Relaxed structures from a DFT study of Ni on Si's site at the 90° Shockley partial in Si (Fd-3m)

They can include metastable forms and reference structures, such as a clean host or a free molecule. Learned potentials proposed many of the starting structures, and made any amorphous part.

The defect in the dipole's cell (NiSi575, net moment 2 μB), relaxed in r2SCAN:
576
Lattice="18.8433 -18.9121 -0.0004 21.0148 18.9121 -0.0003 0 0 15.3992" pbc="T T T"
Si 23.083 -12.995 0.046
Si 18.672 -12.202 0.043
Si 25.256 -12.159 0.034
Si 11.93 -9.848 0.038
Si 18.64 -9.841 -0.002
Si 14.169 -9.047 0.003
Si 30.719 5.797 0.049
Si 26.237 9.052 0.019
Si 21.785 9.831 0.041
Si 28.482 9.855 0.046
Si 15.166 12.171 0.033
Si 17.336 13.008 0.041
Si 21.006 -16.158 0.11
Si 16.555 -15.349 0.1
Si 16.456 -12.989 0.053
Si 7.465 -6.66 0.065
Si 9.698 -5.79 0.055
Si 9.69 -3.374 0.074
Si 31.775 -2.885 0.127
Si 5.061 -2.756 0.119
Si 35.359 2.757 0.114
Si 8.648 2.895 0.128
Si 30.729 3.382 0.069
Si 4.339 3.563 0.107
Si 32.95 6.665 0.055
Si 21.748 12.191 0.073
Si 23.96 12.986 0.068
Si 23.865 15.347 0.107
Si 17.238 15.358 0.104
Si 19.42 16.147 0.122
Si 37.945 -0.402 0.208
Si 2.478 0.395 0.206
Si 4.736 -0.399 0.268
Si 35.687 0.4 0.267
Si 31.333 -0.607 0.534
Si 9.088 0.616 0.537
Si 29.062 -0.617 1.42
Si 11.36 0.628 1.423
Si 15.744 -0.394 1.685
Si 22.415 -0.382 1.744
Si 18.006 0.397 1.745
Si 24.678 0.407 1.683
Si 26.37 -5.923 1.837
Si 26.432 -3.584 1.796
Si 13.147 -3.472 1.823
Si 19.901 -3.538 1.82
Si 28.647 -2.899 1.78
Si 15.448 -2.739 1.815
Si 22.137 -2.732 1.808
Si 18.286 2.747 1.806
Si 24.975 2.753 1.811
Si 11.778 2.91 1.78
Si 27.276 3.483 1.821
Si 13.993 3.598 1.795
Si 20.52 3.551 1.816
Si 14.056 5.935 1.835
Si 15.295 -9.837 1.932
Si 21.948 -9.844 1.916
Si 28.522 -9.798 1.859
Si 17.527 -9.053 1.918
Si 24.144 -9.037 1.903
Si 30.737 -6.786 1.855
Si 17.559 -6.69 1.874
Si 24.164 -6.692 1.86
Si 13.083 -5.853 1.881
Si 19.792 -5.898 1.863
Si 20.635 5.91 1.854
Si 27.341 5.863 1.879
Si 16.263 6.708 1.855
Si 22.871 6.678 1.857
Si 9.687 6.798 1.855
Si 16.271 9.049 1.894
Si 11.906 9.809 1.858
Si 18.465 9.863 1.896
Si 17.694 -16.144 2.033
Si 19.891 -15.351 2.025
Si 13.092 -13.016 1.986
Si 19.786 -12.995 1.974
Si 15.319 -12.208 1.972
Si 21.984 -12.199 1.963
Si 10.814 -9.024 1.963
Si 10.825 -6.62 1.965
Si 32.915 -5.98 1.964
Si 6.3 -5.9 1.996
Si 32.856 -3.648 2.039
Si 6.234 -3.527 2.031
Si 34.984 -2.756 2.04
Si 8.457 -2.655 2.036
Si 31.959 2.66 2.031
Si 5.437 2.761 2.043
Si 34.18 3.524 2.024
Si 7.566 3.657 2.041
Si 7.508 5.99 1.965
Si 29.598 6.629 1.962
Si 22.84 9.025 2.006
Si 29.61 9.034 1.964
Si 25.087 9.824 1.959
Si 18.43 12.214 1.959
Si 25.084 12.195 1.99
Si 20.642 12.958 2.019
Si 20.532 15.332 2.044
Si 22.724 16.134 2.04
Si 1.404 -0.412 2.124
Si 39.014 0.407 2.123
Si 34.617 -0.41 2.215
Si 5.8 0.411 2.219
Si 8.082 -0.315 2.396
Si 32.337 0.323 2.393
Si 12.377 -0.301 3.417
Si 28.049 0.315 3.416
Si 25.754 -0.393 3.584
Si 14.672 0.413 3.585
Si 29.65 -3.746 3.731
Si 16.552 -3.536 3.746
Si 23.203 -3.527 3.737
Si 18.813 -2.747 3.741
Si 25.425 -2.737 3.713
Si 12.024 -2.644 3.74
Si 19.084 -0.395 3.676
Si 21.339 0.414 3.675
Si 28.4 2.657 3.738
Si 15.008 2.76 3.711
Si 21.611 2.767 3.737
Si 17.232 3.56 3.732
Si 23.874 3.551 3.743
Si 10.775 3.758 3.731
Si 18.639 -9.841 3.848
Si 25.227 -9.825 3.833
Si 20.854 -9.048 3.835
Si 27.424 -9.049 3.786
Si 14.198 -6.666 3.81
Si 20.885 -6.688 3.792
Si 27.425 -6.728 3.766
Si 29.644 -6.051 3.768
Si 16.452 -5.9 3.793
Si 23.099 -5.884 3.78
Si 17.35 5.925 3.77
Si 23.975 5.913 3.786
Si 10.782 6.064 3.768
Si 13.002 6.742 3.764
Si 26.229 6.677 3.808
Si 19.572 6.764 3.77
Si 13.005 9.062 3.785
Si 19.668 9.15 3.77
Si 15.203 9.839 3.828
Ni 21.808 9.85 3.843
Si 16.555 -15.349 3.949
Si 16.456 -12.989 3.903
Si 23.082 -12.994 3.895
Si 18.671 -12.202 3.893
Si 25.256 -12.16 3.884
Si 11.93 -9.847 3.887
Si 14.169 -9.047 3.853
Si 7.472 -6.658 3.91
Si 9.703 -5.788 3.902
Si 9.694 -3.372 3.921
Si 30.729 3.382 3.919
Si 30.719 5.798 3.9
Si 32.95 6.666 3.905
Si 26.259 9.057 3.858
Si 28.496 9.856 3.888
Si 15.168 12.173 3.884
Si 23.927 12.937 3.924
Si 17.34 13.007 3.896
Si 21.005 -16.156 3.958
Si 31.776 -2.885 3.977
Si 5.048 -2.775 3.969
Si 35.358 2.759 3.963
Si 8.649 2.896 3.977
Si 4.338 3.564 3.955
Si 21.701 12.103 3.968
Si 23.843 15.322 3.958
Si 17.237 15.358 3.956
Si 19.417 16.16 3.965
Si 4.727 -0.411 4.117
Si 37.942 -0.393 4.054
Si 2.475 0.397 4.052
Si 35.685 0.403 4.117
Si 31.333 -0.607 4.384
Si 9.09 0.617 4.385
Si 29.063 -0.617 5.271
Si 11.362 0.63 5.271
Si 15.747 -0.39 5.534
Si 24.678 0.409 5.533
Si 26.432 -3.584 5.647
Si 28.647 -2.899 5.63
Si 22.415 -0.381 5.593
Si 18.009 0.405 5.592
Si 11.781 2.912 5.629
Si 13.996 3.601 5.644
Si 28.522 -9.798 5.709
Si 30.738 -6.786 5.705
Si 17.559 -6.69 5.723
Si 24.164 -6.692 5.71
Si 13.084 -5.852 5.73
Si 19.792 -5.898 5.712
Si 26.37 -5.923 5.687
Si 13.148 -3.471 5.673
Si 19.901 -3.538 5.67
Si 15.45 -2.737 5.664
Si 22.136 -2.731 5.658
Si 18.292 2.757 5.652
Si 24.975 2.755 5.661
Si 27.276 3.485 5.671
Si 20.525 3.574 5.659
Si 14.064 5.94 5.681
Si 20.641 5.942 5.691
Si 27.341 5.865 5.728
Si 16.273 6.714 5.7
Si 9.687 6.797 5.705
Si 22.864 6.757 5.687
Si 16.312 9.056 5.733
Si 22.91 9.147 5.681
Si 11.907 9.809 5.708
Si 18.523 9.87 5.725
Si 13.092 -13.015 5.836
Si 19.786 -12.994 5.824
Si 15.319 -12.208 5.822
Si 21.984 -12.199 5.813
Si 15.295 -9.837 5.782
Si 21.947 -9.844 5.765
Si 17.526 -9.053 5.768
Si 10.816 -9.024 5.814
Si 24.143 -9.037 5.753
Si 10.826 -6.619 5.815
Si 32.916 -5.979 5.815
Si 6.319 -5.886 5.842
Si 7.508 5.99 5.815
Si 29.599 6.63 5.813
Si 29.612 9.035 5.815
Si 25.152 9.848 5.795
Si 18.436 12.219 5.819
Si 25.11 12.216 5.834
Si 20.63 13.02 5.85
Si 17.693 -16.143 5.883
Si 19.891 -15.351 5.875
Si 32.856 -3.648 5.89
Si 6.242 -3.516 5.879
Si 34.984 -2.755 5.891
Si 8.463 -2.648 5.882
Si 31.959 2.66 5.881
Si 5.437 2.762 5.888
Si 34.18 3.525 5.875
Si 7.566 3.657 5.889
Si 20.525 15.374 5.89
Si 22.728 16.146 5.89
Si 1.407 -0.403 5.972
Si 39.013 0.408 5.973
Si 34.618 -0.409 6.066
Si 5.801 0.413 6.062
Si 8.084 -0.312 6.244
Si 32.337 0.323 6.244
Si 12.376 -0.302 7.266
Si 28.049 0.316 7.265
Si 25.754 -0.392 7.433
Si 14.67 0.41 7.434
Si 19.084 -0.392 7.524
Si 21.338 0.42 7.521
Si 27.424 -9.049 7.636
Si 20.884 -6.688 7.642
Si 27.425 -6.729 7.616
Si 29.644 -6.051 7.618
Si 16.452 -5.899 7.643
Si 23.099 -5.884 7.63
Si 29.65 -3.746 7.581
Si 16.552 -3.535 7.595
Si 23.202 -3.526 7.586
Si 18.813 -2.745 7.59
Si 25.425 -2.736 7.563
Si 12.024 -2.644 7.59
Si 28.399 2.658 7.588
Si 15.002 2.754 7.561
Si 21.608 2.775 7.581
Si 17.224 3.547 7.582
Si 23.867 3.57 7.58
Si 10.776 3.759 7.58
Si 17.334 5.904 7.622
Si 23.966 5.943 7.62
Si 10.785 6.064 7.616
Si 13.006 6.742 7.611
Si 19.547 6.713 7.627
Si 13.017 9.062 7.628
Si 23.084 -12.994 7.744
Si 18.672 -12.202 7.743
Si 25.256 -12.159 7.733
Si 11.931 -9.847 7.738
Si 18.639 -9.841 7.698
Si 25.227 -9.825 7.682
Si 14.17 -9.046 7.703
Si 20.854 -9.048 7.685
Si 14.198 -6.665 7.66
Si 26.228 6.682 7.656
Si 19.589 9.072 7.66
Si 26.27 9.059 7.716
Si 15.219 9.838 7.669
Si 21.805 9.863 7.662
Si 28.505 9.86 7.743
Si 15.168 12.171 7.734
Si 17.337 13.008 7.749
Si 21.006 -16.154 7.808
Si 16.555 -15.348 7.8
Si 16.456 -12.988 7.753
Si 7.476 -6.654 7.761
Si 9.706 -5.786 7.753
Si 9.694 -3.37 7.771
Si 31.776 -2.885 7.828
Si 5.066 -2.749 7.818
Si 35.357 2.761 7.814
Si 8.649 2.897 7.827
Si 30.729 3.382 7.77
Si 4.34 3.564 7.803
Si 30.719 5.798 7.75
Si 32.95 6.666 7.756
Si 21.751 12.218 7.758
Si 23.969 12.999 7.762
Si 17.238 15.359 7.807
Si 23.87 15.358 7.806
Si 19.413 16.17 7.822
Si 37.94 -0.387 7.907
Si 2.479 0.4 7.903
Si 4.737 -0.393 7.968
Si 35.684 0.406 7.968
Si 31.334 -0.607 8.234
Si 9.089 0.619 8.234
Si 29.063 -0.617 9.12
Si 11.361 0.629 9.121
Si 15.745 -0.393 9.384
Si 22.414 -0.378 9.44
Si 18.007 0.4 9.443
Si 24.675 0.416 9.377
Si 26.37 -5.923 9.536
Si 26.432 -3.585 9.495
Si 13.148 -3.471 9.523
Si 19.9 -3.537 9.519
Si 28.646 -2.899 9.48
Si 15.449 -2.738 9.514
Si 22.136 -2.729 9.506
Si 18.288 2.75 9.504
Si 24.97 2.766 9.504
Si 11.778 2.911 9.479
Si 27.274 3.486 9.519
Si 13.993 3.598 9.494
Si 20.523 3.559 9.514
Si 14.058 5.937 9.533
Si 15.294 -9.837 9.633
Si 21.948 -9.844 9.615
Si 28.527 -9.798 9.555
Si 17.526 -9.053 9.618
Si 24.143 -9.037 9.602
Si 30.738 -6.787 9.554
Si 17.559 -6.689 9.573
Si 24.164 -6.692 9.559
Si 13.085 -5.852 9.581
Si 19.792 -5.897 9.562
Si 20.632 5.918 9.55
Si 27.338 5.866 9.578
Si 16.264 6.707 9.552
Si 22.865 6.712 9.561
Si 9.689 6.798 9.553
Si 16.292 9.051 9.594
Si 22.9 9.073 9.607
Si 11.913 9.809 9.553
Si 25.132 9.85 9.637
Si 18.489 9.858 9.597
Si 17.694 -16.141 9.734
Si 19.892 -15.35 9.725
Si 13.092 -13.014 9.687
Si 19.787 -12.994 9.674
Si 15.319 -12.208 9.672
Si 21.985 -12.199 9.663
Si 10.817 -9.023 9.666
Si 10.827 -6.618 9.666
Si 32.916 -5.981 9.665
Si 6.318 -5.886 9.692
Si 32.856 -3.649 9.74
Si 6.244 -3.514 9.73
Si 34.984 -2.755 9.742
Si 8.465 -2.648 9.734
Si 31.959 2.661 9.731
Si 5.439 2.768 9.74
Si 34.18 3.526 9.726
Si 7.568 3.66 9.739
Si 7.51 5.992 9.664
Si 29.597 6.631 9.663
Si 29.615 9.036 9.669
Si 18.442 12.211 9.663
Si 25.106 12.22 9.68
Si 20.639 13.006 9.69
Si 20.532 15.361 9.734
Si 22.73 16.152 9.738
Si 1.409 -0.4 9.823
Si 39.015 0.411 9.825
Si 34.618 -0.409 9.917
Si 5.805 0.421 9.916
Si 8.085 -0.31 10.094
Si 32.337 0.323 10.094
Si 12.374 -0.303 11.116
Si 28.049 0.316 11.114
Si 25.753 -0.39 11.278
Si 14.668 0.408 11.284
Si 29.649 -3.747 11.43
Si 16.551 -3.537 11.445
Si 23.202 -3.525 11.435
Si 18.813 -2.748 11.44
Si 25.424 -2.735 11.409
Si 12.024 -2.645 11.44
Si 19.083 -0.396 11.375
Si 21.338 0.413 11.373
Si 28.398 2.658 11.437
Si 14.999 2.751 11.411
Si 21.609 2.765 11.435
Si 17.222 3.542 11.433
Si 23.87 3.554 11.44
Si 10.774 3.758 11.43
Si 18.64 -9.841 11.548
Si 25.228 -9.824 11.531
Si 20.854 -9.048 11.535
Si 27.425 -9.049 11.483
Si 14.197 -6.665 11.511
Si 20.885 -6.688 11.491
Si 27.425 -6.729 11.465
Si 29.643 -6.052 11.467
Si 16.452 -5.9 11.494
Si 23.099 -5.883 11.479
Si 17.327 5.899 11.474
Si 23.97 5.918 11.483
Si 10.782 6.063 11.467
Si 13.001 6.74 11.463
Si 19.541 6.703 11.483
Si 26.225 6.679 11.508
Si 13.006 9.061 11.482
Si 19.574 9.062 11.523
Si 15.203 9.836 11.524
Si 16.457 -12.988 11.603
Si 23.084 -12.992 11.594
Si 18.672 -12.202 11.593
Si 25.257 -12.159 11.583
Si 11.93 -9.847 11.591
Si 14.169 -9.047 11.554
Si 7.473 -6.655 11.612
Si 9.704 -5.787 11.603
Si 9.694 -3.371 11.622
Si 30.728 3.383 11.619
Si 30.718 5.798 11.599
Si 32.949 6.666 11.606
Si 26.252 9.059 11.56
Si 21.788 9.853 11.551
Si 28.492 9.859 11.591
Si 15.17 12.169 11.584
Si 21.752 12.211 11.609
Si 17.343 13.002 11.595
Si 23.968 12.996 11.613
Si 21.007 -16.153 11.659
Si 16.555 -15.348 11.651
Si 31.775 -2.885 11.677
Si 5.065 -2.75 11.668
Si 35.359 2.759 11.663
Si 8.648 2.897 11.677
Si 4.34 3.567 11.655
Si 17.241 15.355 11.655
Si 23.868 15.356 11.655
Si 19.418 16.16 11.668
Si 4.738 -0.394 11.817
Si 37.944 -0.395 11.756
Si 2.48 0.401 11.754
Si 35.687 0.404 11.817
Si 31.333 -0.607 12.083
Si 9.089 0.618 12.085
Si 29.062 -0.617 12.969
Si 11.36 0.628 12.971
Si 15.743 -0.394 13.234
Si 24.678 0.405 13.23
Si 26.431 -3.582 13.344
Si 28.646 -2.899 13.329
Si 22.415 -0.383 13.292
Si 18.006 0.397 13.294
Si 11.777 2.91 13.329
Si 13.992 3.597 13.344
Si 28.521 -9.798 13.407
Si 30.737 -6.787 13.403
Si 17.559 -6.69 13.423
Si 24.164 -6.692 13.409
Si 13.082 -5.853 13.431
Si 19.792 -5.898 13.412
Si 26.369 -5.922 13.385
Si 13.146 -3.473 13.373
Si 19.9 -3.538 13.369
Si 15.448 -2.74 13.364
Si 22.136 -2.732 13.357
Si 18.286 2.746 13.355
Si 24.975 2.749 13.355
Si 27.275 3.484 13.37
Si 20.522 3.553 13.365
Si 14.055 5.935 13.383
Si 20.63 5.911 13.405
Si 27.339 5.864 13.427
Si 16.26 6.704 13.404
Si 22.863 6.701 13.417
Si 9.688 6.798 13.404
Si 16.283 9.048 13.446
Si 11.905 9.809 13.404
Si 13.092 -13.016 13.536
Si 19.787 -12.995 13.524
Si 15.319 -12.208 13.522
Si 21.985 -12.2 13.513
Si 15.296 -9.837 13.482
Si 21.948 -9.844 13.465
Si 17.527 -9.053 13.468
Si 10.81 -9.024 13.516
Si 24.145 -9.037 13.451
Si 10.823 -6.62 13.517
Si 32.915 -5.98 13.512
Si 6.313 -5.89 13.543
Si 7.509 5.991 13.515
Si 29.596 6.63 13.512
Si 29.603 9.034 13.518
Si 22.893 9.062 13.483
Si 25.124 9.844 13.493
Si 18.478 9.854 13.454
Si 18.44 12.208 13.515
Si 25.101 12.215 13.534
Si 20.64 12.993 13.546
Si 17.694 -16.146 13.584
Si 19.891 -15.352 13.576
Si 32.856 -3.648 13.589
Si 6.241 -3.517 13.58
Si 34.985 -2.755 13.588
Si 8.462 -2.651 13.584
Si 31.959 2.66 13.58
Si 5.438 2.766 13.591
Si 34.181 3.524 13.575
Si 7.567 3.659 13.59
Si 20.533 15.35 13.586
Si 22.729 16.146 13.589
Si 1.409 -0.405 13.672
Si 39.014 0.404 13.675
Si 34.618 -0.409 13.765
Si 5.803 0.419 13.767
Si 8.084 -0.312 13.945
Si 32.337 0.323 13.943
Si 12.372 -0.305 14.966
Si 28.049 0.315 14.964
Si 25.754 -0.393 15.132
Si 14.667 0.406 15.134
Si 19.082 -0.397 15.225
Si 21.338 0.411 15.224
Si 27.423 -9.048 15.335
Si 20.885 -6.688 15.341
Si 27.424 -6.728 15.315
Si 29.644 -6.051 15.317
Si 16.452 -5.9 15.343
Si 23.099 -5.884 15.329
Si 29.649 -3.746 15.28
Si 16.551 -3.537 15.295
Si 23.202 -3.527 15.286
Si 18.813 -2.748 15.291
Si 25.425 -2.737 15.262
Si 12.021 -2.646 15.291
Si 14.998 2.75 15.261
Si 28.399 2.657 15.287
Si 21.609 2.762 15.286
Si 17.22 3.541 15.284
Si 23.873 3.54 15.287
Si 10.774 3.757 15.281
Si 17.325 5.897 15.324
Si 23.977 5.899 15.326
Si 10.781 6.062 15.318
Si 13.001 6.741 15.314
Si 19.539 6.7 15.335
Si 13 9.061 15.332
Si 25.227 -9.825 15.382
Si 20.855 -9.047 15.385
Si 14.197 -6.666 15.36
Si 26.226 6.674 15.358
Si 19.567 9.059 15.376
Si 15.196 9.838 15.372
